DFT results

Task: estimate the PBEsol ΔSCF on r2SCAN+rVV10 geometries result for a Sb atom (bonded to 3 N, and to 2 Cu of the surface) of intact adsorbed Sb(NMe2)3 on pristine Cu(111) (coverage 1.14 per nm²) (remark: its lab check passed, but had no case like this; its calibration, in a metal, may not carry over).
Answer: Sb 3d5/2 BE (vs. E<sub>F</sub>, one-point calibration to experiment) 527.99 eV

Q: What does HSE06 ΔSCF on r2SCAN+rVV10 geometries give for a Sb atom (in C6H18SbSi2Zn; bonded to Zn and 2 Si) of the adsorbed product of the step O-ZnCl* + Sb(SiMe3)3 → O-Zn(Sb(SiMe3)2)* + SiMe3Cl (earlier: ZnCl2 binds at O-H and loses Cl as HCl) on (101)-oriented α-cristobalite SiO<sub>2</sub> with a single-silanol surface concentration of 4.9 × 10¹⁴ cm⁻² (coverage 0.61 per nm²) (remark: its lab check passed, but had no case like this; its calibration, in a metal, may not carry over; the product may have lower forms)?
A: The Sb 3d5/2 core ionization energy (relative to the vacuum level of the surface with no adsorbate, calibrated using one experimental peak) is 533.20 eV.

Q: What does r2SCAN ΔSCF on r2SCAN+rVV10 geometries give for a Sb atom (in C4H12N2Sb; bonded to 2 N, and to Si of the surface) of the adsorbed product of the step Si-H* + Sb(NMe2)3 → Si-Sb(NMe2)2* + HNMe2 on 2×1-reconstructed Si(100) slab with both atoms of every dimer singly H-terminated (coverage 0.85 per nm²) (remark: its lab check passed, but had no case like this; its calibration, in a metal, may not carry over; the product may have lower forms; less sure, as electrons probably drifted into a level that the hole pulls down)?
A: The Sb 3d5/2 core ionization energy (relative to the vacuum level of the surface with no adsorbate, calibrated using one experimental peak) is 533.30 eV.